Crystal	System	Functional	Remark	Energy of the heaped or upright form less the flat-lying form [eV]
Sb_4 cluster on monolayer MoS₂	unreacted with the surface	HSE06+D3(BJ)//r2SCAN+rVV10	the same calculation in r2SCAN+rVV10 missed its lab check	-1.55
Ni_5/(2×2)-O/Ru(0001) (θ_O = 0.25 ML, O at hcp sites)	unreacted with the surface	r2SCAN+rVV10	this method missed its lab check; rests on an intact structure that is metastable against reacting with the surface; the slab's magnetism may be an artefact	0.80